AgTeO3 (P21/m, #11) | r²SCAN+rVV10 | magnetization M 0.0 μB/atom